Calculated properties

r2SCAN+rVV10 run on stack of α-In2Se3-type In2S3 (fourfold side down), α-In2Se3-type In2S3 (fourfold side down) and α-In2Se3-type In2S3 (fourfold side up) (bottom to top) in AbBcA BcCaB CbAaC stacking, stacking listed bottom to top, anions in uppercase (remark: not checked against measurements; rough, as the gap is nearly or fully closed) finished: average electrostatic potential at the atoms of layer 2 relative to those of layer 1 (layers numbered from the bottom) = -1490.9 mV, electron transfer into layer 2 from the underlying layer 1 = -3.41 ×10¹² cm⁻², average electrostatic potential at the atoms of layer 3 relative to those of layer 2 (layers numbered from the bottom) = 28.4 mV, electron transfer into layer 3 from the underlying layer 2 = -1.23 ×10¹² cm⁻²
optB88-vdW//rev-vdW-DF2 run on the reaction Ru(CH3)Cl(CO)3* → RuCl(CO)3* + CH3* on Ru(0001) (remark: the same calculation in rev-vdW-DF2 missed its lab check; no saddle, as the path falls straight to the products) finished: barrier along the proposed path, relative to the adsorbed reactant = 0.32 eV
DD-PBE0 on HSE06 geometries run on InGaZnO4 in P2/m, Li on Zn's site next to Si on Ga's site, Ga and Zn ordered in rows, charge +1, spin 1/2, about C1 symmetry, nucleus: Ga with 4 O at 1.84 to 1.87 Å, 2.66 Å from the atom with the most spin (remark: the isotropic part lacks core polarization) finished: isotropic hyperfine parameter a(⁶⁹Ga) = -31.3 MHz, ⁶⁹Ga anisotropic hyperfine parameter b (A∥ = a + 2b) = -0.23 MHz
r2SCAN on r2SCAN+rVV10 geometries run on a free-standing (001) film of 6 cation layers cut from monoclinic (P21/c) HfO2, 2×1 cell, bare, doped with 2 N for O and 1 O vacancy per 53 Å² cell, dopants in the outermost cation layer (remark: not checked against measurements) finished: solution energy with NH₃ consumed and H₂O released = 2.697 eV per N, Δ(E_vac,near − E_vac,far) on doping (faces near to and far from the dopants) = -0.08 eV
ωB97M-V//ωB97X-D3(BJ) run on the gas-phase dissociative electron attachment e⁻ + GeH3(vinyl) → GeH2(vinyl) + H⁻ (remark: not checked against measurements) finished: thermochemical threshold Eth(0 K) = 2.73 eV
PBE0-D3(BJ)//ωB97X-D3(BJ) run on gaseous Ga(OiPr)2, name: diisopropoxogallium (remark: not checked against measurements) finished: first vertical ionization energy = 7.70 eV, adiabatic ionization energy (AIE) = 6.81 eV, vertical electron affinity = 1.35 eV, EA_ad = 2.18 eV, vertical photodetachment energy of the anion = 2.67 eV
PBE0-D3(BJ) on r2SCAN+rVV10 geometries run on amorphous Si4O5N2, one HCl molecule, at one cell's lowest site, centred 2.76 Å from the nearest atom of the undisturbed glass, closest contact H to O 1.61 Å (remark: not checked against measurements; a learned potential made the glass; for the intact gas, which may also react with the glass) finished: solution energy E_sol (gas-phase reference, negative = bound) = -0.27 eV
optB88-vdW on rev-vdW-DF2 geometries run on bare Co(0001), ordered monolayer of the alkyne C10H18 (R-C≡CH → RCC* + ½ H2, R = octyl), 5.44 molecules per nm², 2 per cell (remark: not checked against measurements; noisy by about 0.05 eV) finished: work function of the surface without the monolayer = 5.23 eV
transition-state theory on rev-vdW-DF2//r2SCAN+rVV10 run on SiOCH, modeled as methylated amorphous SiO₂ with 2.8 Si-CH₃ and 1.4 OH per nm², reaction O-H* + MoO2Br2 → O-MoOBr2(OH)*, in-plane cell area 1.45 nm², pressure of the gas 10 Pa (remark: this method missed its lab check on sticking probabilities; one patch of a glass that a learned potential made; the product can fall back, so it assumes a further step that takes 1 s; the slab may have a lower form; with estimated vibrations) finished: log10 of the net rate per site in s⁻¹ at 150 °C, for this reaction in the absence of competing ones = -9.8, log10 of the net rate per site in s⁻¹ at 250 °C, for this reaction in the absence of competing ones = -10.7, log10 of the net rate per site in s⁻¹ at 350 °C, for this reaction in the absence of competing ones = -11.3, log10 of the net rate per site in s⁻¹ at 450 °C, for this reaction in the absence of competing ones = -11.7
rev-vdW-DF2//r2SCAN+rVV10 run on TiN(100) (clean surface), reaction Ru(EtCp)2 → C14H17Ru* + H* (by C-H scission, on the surface's metal atoms; Ru(EtCp)2 = bis(ethylcyclopentadienyl)ruthenium) at a full inhibitor layer of hexamethyldisilazane (bound by SiMe3(NHSiMe3) → Si2C6H18N* + ½ H2; 1.7 per nm²), less one molecule per cell,, cell footprint 1.78 nm² (remark: not checked against measurements; from a constrained structure, not a true saddle) finished: TS energy relative to separated reactants = -0.03 eV, activation barrier from the adsorbed state = 1.13 eV, TS energy on the inhibited surface relative to that on the uninhibited surface, each at its best site = -0.52 eV
r²SCAN run on amorphous In-Ga oxide (In:Ga = 1:2), O atom (bonded to 2 In and 1 Ga; to 3 In and 1 Ga without the defect; 2.26 Å from the defect) at an O vacancy (charge +2; the missing O was bonded to 1 In and 2 Ga; nearest metals Ga at 2.1 Å, In at 2.1 Å, Ga at 2.2 Å, Ga at 2.6 Å and Ga at 3.4 Å) (remark: not checked against measurements; a learned potential made the glass; includes a lasting rearrangement of the glass; without the cell's charged background, about 0.2 eV higher per unit of positive charge; with the core hole its sign may differ) finished: initial-state O 1s core-level shift (CLS) from the mean O binding energy in the defect-free film = 0.09 eV, O 1s BE shift (initial state only, same atom, defective minus pristine) = 0.25 eV
PBE0-D3(BJ) run on gas-phase reaction SnH3(OtBu) → SnH3 + OtBu (remark: not checked against measurements) finished: enthalpy of bond dissociation at 298 K = 308.8 kJ/mol, reaction entropy ΔSr (298 K, 1 bar) = 162 J/(mol K)
harmonic transition-state theory on rev-vdW-DF2 run on reaction Ta((CH3)3CN)(N(CH3)2)3(NH2)* → Ta((CH3)3CN)(HN(CH3)2)(N(CH3)2)2(NH)* on N-terminated ε-TaN(10-11) (remark: this method missed its lab check on barriers) finished: log10 of the forward rate coefficient in s⁻¹ at 200 °C = 0.0, log10 of the forward rate coefficient in s⁻¹ at 300 °C = 2.1, log10 of the forward rate coefficient in s⁻¹ at 400 °C = 3.7, log10 of the reverse rate coefficient in s⁻¹ at 300 °C = 2.2
HSE06 ΔSCF on r2SCAN+rVV10 geometries run on β-Si₃N₄(0001) surface with 6.0 NH₂ and 6.0 NH groups per nm², Hf atom (in C4H12HfN2; bonded to 2 N, and to 3 N of the surface) of the adsorbed product of the step N-H* + N-Hf(NMe2)3* → (N)2Hf(NMe2)2* + HNMe2 (earlier: Hf(NMe2)4 binds at N-H and loses NMe2 as HNMe2), areal coverage of 0.67 per square nanometer (remark: its lab check passed, but had no case like this; its calibration, in a metal, may not carry over; the product may have lower forms; less sure for a transition metal in a compound) finished: Hf 4f7/2 BE (vs. E_vac of the adsorbate-free surface, one-point calibration to experiment) = 19.22 eV
r2SCAN with HSE06 band edges run on bixbyite Y₂O₃, sulfur at the oxygen position (remark: the host's gap may be too narrow; the carriers probably lie mostly on the host's atoms) finished: trap level Et − Ev (0/2+) = 1.67 eV, trap depth Ec − Et (0/2+) = 3.98 eV
scalar-relativistic CCSD(T) run on neutral Fe atom interacting with a neutral Tl atom in vacuum, lowest-energy spin-unrestricted solution found (remark: less sure, as one determinant describes the pair poorly; unlike r2SCAN's) finished: net unpaired electron count at an internuclear distance of 1.6 Å = 1